Simulation summary

Q: What does transition-state theory on HSE06-D3(BJ)//r2SCAN+rVV10 give for the reaction Ru(dmbd)(CO)3 → RuC9H10O3(NH2)* (in which the surface's Si-N bond parts, with what it took from the surface in brackets; Ru(dmbd)(CO)3 = tricarbonyl(2,3-dimethylbutadiene)ruthenium) at a full inhibitor layer of acetic acid (bound by AcOH + NH2* → C2H3O2* + NH3; 4.3 per nm²), less one molecule per cell, on amorphous Si3N4 surface with 4.3 NH2 nm⁻² and 4.3 NH nm⁻² (A = 1.16 nm², P = 10 Pa) (remark: not checked against measurements; an unconfirmed saddle; its edge-sharing tetrahedra may be unusually reactive; one patch of a glass that a learned potential made; the slab has a lower form; with estimated vibrations)?
A: The lg(r_net / s⁻¹) per site, competing pathways excluded, T = 150 °C is -14.2, the lg(r_net / s⁻¹) per site, competing pathways excluded, T = 250 °C is -12.1 and the lg(r_net / s⁻¹) per site, competing pathways excluded, T = 350 °C is -11.5.

Q: What does transition-state theory on rev-vdW-DF2//r2SCAN+rVV10 give for the reaction [C6H5N]H* + Hf(NMe2)4 → [C6H5N]Hf(NMe2)3* + HNMe2 (Hf(NMe2)4 = tetrakis(dimethylamido)hafnium) at a full inhibitor layer of aniline (bound by aniline → C6H6N* + H*; 4.5 per nm²), less one molecule per cell, on pristine C54-TiSi2(001) (A = 1.57 nm², P = 10 Pa) (remark: not checked against measurements; other bonds change too; the slab has a lower form; with estimated vibrations)?
A: The lg(r_net / s⁻¹) per site, competing pathways excluded, T = 150 °C is -18.6, the lg(r_net / s⁻¹) per site, competing pathways excluded, T = 250 °C is -16.4 and the lg(r_net / s⁻¹) per site, competing pathways excluded, T = 350 °C is -14.8.

Task: estimate the transition-state theory on optB88-vdW//r2SCAN+rVV10 result for the reaction [C2H3O2]* + Hf(MeCp)2Me(OMe) → Me* + [C2H3O2]Hf(MeCp)2(OMe) (Hf(MeCp)2Me(OMe) = methoxo(methyl)bis(methylcyclopentadienyl)hafnium) at a full inhibitor layer of acetic acid (bound by AcOH + OH* → C2H3O2* + H2O; 3.4 per nm²) on amorphous SiO2 with 4.1 OH/nm² (A = 1.45 nm², P = 10 Pa) (remark: not checked against measurements; an unconfirmed saddle; one patch of a glass that a learned potential made; the separated products may be too high; the slab has a lower form; with estimated vibrations).
Answer: lg(r_net / s⁻¹) per site, competing pathways excluded, T = 150 °C -13.6, lg(r_net / s⁻¹) per site, competing pathways excluded, T = 250 °C -11.7 and lg(r_net / s⁻¹) per site, competing pathways excluded, T = 350 °C -10.3

Task: estimate the transition-state theory on r2SCAN+rVV10 result for the reaction Ru(PhEt)(Et-chd) → Ru(PhEt)* + Et-chd* (Ru(PhEt)(Et-chd) = (1-ethyl-1,4-cyclohexadiene)(ethylbenzene)ruthenium) at a full inhibitor layer of butylphosphonic acid (bound by BuPO3H2 → PC4H10O3* + ½ H2; 5.6 per nm²), less one molecule per cell, on clean (100)-oriented TiN surface (A = 1.78 nm², P = 10 Pa) (remark: not checked against measurements; a surface atom is drawn up, over an unknown barrier; from a constrained structure, not a true saddle; its electronic state is in doubt; the final products' energy is unknown; with estimated vibrations).
Answer: lg(r_net / s⁻¹) per site, competing pathways excluded, T = 150 °C -96.0, lg(r_net / s⁻¹) per site, competing pathways excluded, T = 250 °C -77.9 and lg(r_net / s⁻¹) per site, competing pathways excluded, T = 350 °C -65.6

Task: estimate the transition-state theory on rev-vdW-DF2//r2SCAN+rVV10 result for the reaction HfCp(NMe2)3 → Hf(C5H5)(NMe2)2* + NMe2* (HfCp(NMe2)3 = (cyclopentadienyl)tris(dimethylamido)hafnium) at a full inhibitor layer of butanal (bound by butanal → C4H7O* + ½ H2; 4.0 per nm²) on clean (110) facet of W (A = 1.48 nm², P = 10 Pa) (remark: not checked against measurements; from a constrained structure, not a true saddle; the final products' energy is unknown; the inhibitors move aside, over an unknown barrier; with estimated vibrations).
Answer: lg(r_net / s⁻¹) per site, competing pathways excluded, T = 150 °C -46.3, lg(r_net / s⁻¹) per site, competing pathways excluded, T = 250 °C -38.8 and lg(r_net / s⁻¹) per site, competing pathways excluded, T = 350 °C -33.7

Q: What does transition-state theory on rev-vdW-DF2//r2SCAN+rVV10 give for the reaction O-H* + Mo(PhEt)2 → O-Mo(PhEt)(PhEt·H)* (Mo(PhEt)2 = bis(ethylbenzene)molybdenum) on amorphous TiO2 with 4.1 OH/nm² (A = 1.46 nm², P = 10 Pa) (remark: this method missed its lab check on sticking probabilities; a lower path may exist; a spin crossing wasn't calculated; a structure isn't fully relaxed; an electron probably moves on adsorption; its electronic state is in doubt; one patch of a glass that a learned potential made; the adsorbed molecule is an ion; the path was followed in a higher electronic state; the product can fall back, so it assumes a further step that takes 1 s)?
A: The lg(r_net / s⁻¹) per site, competing pathways excluded, T = 150 °C is -3.7, the lg(r_net / s⁻¹) per site, competing pathways excluded, T = 250 °C is -5.1, the lg(r_net / s⁻¹) per site, competing pathways excluded, T = 350 °C is -6.8 and the lg(r_net / s⁻¹) per site, competing pathways excluded, T = 450 °C is -8.0.

Q: What does transition-state theory on r2SCAN+rVV10 give for the reaction [C6H6N]* + TaCl5 → Cl* + [C6H6N]TaCl4 at a full inhibitor layer of aniline (bound by aniline → C6H6N* + ½ H2; 5.4 per nm²) on clean (111) facet of Cu (A = 1.48 nm², P = 10 Pa) (remark: not checked against measurements; a lower path may exist; an inhibitor lifts off the surface, over an unknown barrier; from a constrained structure, not a true saddle; the final products' energy is unknown; the top may be a constrained point on the way into the layer; with estimated vibrations)?
A: The lg(r_net / s⁻¹) per site, competing pathways excluded, T = 250 °C is -59.0, the lg(r_net / s⁻¹) per site, competing pathways excluded, T = 400 °C is -45.9 and the lg(r_net / s⁻¹) per site, competing pathways excluded, T = 550 °C is -37.5.

Task: estimate the transition-state theory on rev-vdW-DF2//r2SCAN+rVV10 result for the reaction OH* + APTES → C9H22NO3Si* + H2O (APTES = (3-aminopropyl)triethoxysilane) on amorphous Al2O3 with 7.2 OH/nm² (A = 1.11 nm², P = 10 Pa) (remark: this method missed its lab check on sticking probabilities; a lower path may exist; crowded by its periodic images; one patch of a glass that a learned potential made; the slab has a lower form; with estimated vibrations).
Answer: lg(r_net / s⁻¹) per site, competing pathways excluded, T = 150 °C -5.5, lg(r_net / s⁻¹) per site, competing pathways excluded, T = 250 °C -2.2, lg(r_net / s⁻¹) per site, competing pathways excluded, T = 350 °C -1.3 and lg(r_net / s⁻¹) per site, competing pathways excluded, T = 450 °C -1.8

Q: What does transition-state theory on ωB97M-V//r2SCAN+rVV10 give for the reaction [C5H9O2]* + Hf(NMe2)4 → NMe2* + [C5H9O2]Hf(NMe2)3* (Hf(NMe2)4 = tetrakis(dimethylamido)hafnium) at a full inhibitor layer of pivalic acid (bound by tBuCOOH + OH* → C5H9O2* + H2O; 3.3 per nm²), less one molecule per cell, on amorphous HfO2 with 6.7 OH/nm² (A = 1.19 nm², P = 10 Pa) (remark: not checked against measurements; from a constrained structure, not a true saddle; in the adsorbed product the ligand only bridges to the surface; one patch of a glass that a learned potential made; the product can fall back, so it assumes a further step that takes 1 s; with estimated vibrations)?
A: The lg(r_net / s⁻¹) per site, competing pathways excluded, T = 150 °C is -14.0, the lg(r_net / s⁻¹) per site, competing pathways excluded, T = 250 °C is -15.3 and the lg(r_net / s⁻¹) per site, competing pathways excluded, T = 350 °C is -16.2.

Q: What does transition-state theory on r2SCAN+rVV10 give for the reaction C6H6 → C6H5* + H* (by C-H scission) on bare Ru(0001) (1.01 nm² cell, gas at 10 Pa) (remark: this method missed its lab check on sticking probabilities; assumes that the H is carried off)?
A: The lg(r_net / s⁻¹) per site, competing pathways excluded, T = 150 °C is 3.9, the lg(r_net / s⁻¹) per site, competing pathways excluded, T = 250 °C is 4.4, the lg(r_net / s⁻¹) per site, competing pathways excluded, T = 350 °C is 4.4 and the lg(r_net / s⁻¹) per site, competing pathways excluded, T = 450 °C is 4.3.

Task: estimate the transition-state theory on r2SCAN+rVV10 result for the reaction Hf(NMe2)4 → C8H23HfN4* + H* (by C-H scission; Hf(NMe2)4 = tetrakis(dimethylamido)hafnium) on clean (111) facet of Pt (A = 1.07 nm², P = 10 Pa) (remark: this method missed its lab check on sticking probabilities; assumes that the H is carried off; its electronic state is in doubt).
Answer: lg(r_net / s⁻¹) per site, competing pathways excluded, T = 150 °C 4.1, lg(r_net / s⁻¹) per site, competing pathways excluded, T = 250 °C 4.1, lg(r_net / s⁻¹) per site, competing pathways excluded, T = 350 °C 4.0 and lg(r_net / s⁻¹) per site, competing pathways excluded, T = 450 °C 4.0

Task: estimate the transition-state theory on rev-vdW-DF2//r2SCAN+rVV10 result for the reaction MoCl5 → MoCl4* + Cl* at a full inhibitor layer of bis(dimethylamino)dimethylsilane (bound by SiMe2(NMe2)2 + H* → SiC4H12N* + C2H7N; 2.3 per nm²), less one molecule per cell, on hydroxylated (-111) surface of monoclinic ZrO2, with 4.5 bridging OH groups per nm² (A = 1.33 nm², P = 10 Pa) (remark: not checked against measurements; from a constrained structure, not a true saddle; in the adsorbed product the ligand only bridges to the surface; other bonds change too; the product can fall back, so it assumes a further step that takes 1 s; with estimated vibrations).
Answer: lg(r_net / s⁻¹) per site, competing pathways excluded, T = 250 °C -1.1, lg(r_net / s⁻¹) per site, competing pathways excluded, T = 400 °C -0.9 and lg(r_net / s⁻¹) per site, competing pathways excluded, T = 550 °C -0.7

Task: estimate the transition-state theory on rev-vdW-DF2//r2SCAN+rVV10 result for the reaction Mo(C6H6)2 → Mo(C6H6)* + C6H6 on native oxide of tungsten, modeled as amorphous WO3 with 4.1 OH per nm² (A = 1.46 nm², P = 10 Pa) (remark: this method missed its lab check on sticking probabilities; a lower path may exist; a structure isn't fully relaxed; an electron probably moves on adsorption; an upper limit; from a constrained structure, not a true saddle; may be too low, as electrons probably enter the slab's coarsely sampled conduction band; one patch of a glass that a learned potential made; the adsorbed molecule is an ion; with estimated vibrations).
Answer: lg(r_net / s⁻¹) per site, competing pathways excluded, T = 150 °C -0.4, lg(r_net / s⁻¹) per site, competing pathways excluded, T = 250 °C 0.4, lg(r_net / s⁻¹) per site, competing pathways excluded, T = 350 °C 0.3 and lg(r_net / s⁻¹) per site, competing pathways excluded, T = 450 °C 0.3

Task: estimate the transition-state theory on r2SCAN+rVV10 result for the reaction MoCl5 → MoCl4* + Cl* at a full inhibitor layer of acetic acid (bound by AcOH + OH* → C2H3O2* + H2O; 3.9 per nm²) on amorphous Ta2O5 with 4.7 OH/nm² (A = 1.27 nm², P = 10 Pa) (remark: not checked against measurements; a lower path may exist; from a constrained structure, not a true saddle; one patch of a glass that a learned potential made; the product can fall back, so it assumes a further step that takes 1 s; the reference layer relaxed to a lower form; the slab has a lower form; the top may be a constrained point on the way into the layer; with estimated vibrations).
Answer: lg(r_net / s⁻¹) per site, competing pathways excluded, T = 250 °C -6.4, lg(r_net / s⁻¹) per site, competing pathways excluded, T = 400 °C -7.7 and lg(r_net / s⁻¹) per site, competing pathways excluded, T = 550 °C -8.7

Task: estimate the transition-state theory on r2SCAN+rVV10 result for the reaction MoO2Cl2 → MoO2Cl* + Cl* at a full inhibitor layer of benzotriazole (bound by benzotriazole → C6H5N3*; 2.0 per nm²) on bare Mo(110) (1.54 nm² cell, gas at 10 Pa) (remark: not checked against measurements; the inhibitors move aside, over an unknown barrier; the product can fall back, so it assumes a further step that takes 1 s; with estimated vibrations).
Answer: lg(r_net / s⁻¹) per site, competing pathways excluded, T = 250 °C -2.5, lg(r_net / s⁻¹) per site, competing pathways excluded, T = 400 °C -1.9 and lg(r_net / s⁻¹) per site, competing pathways excluded, T = 550 °C -1.6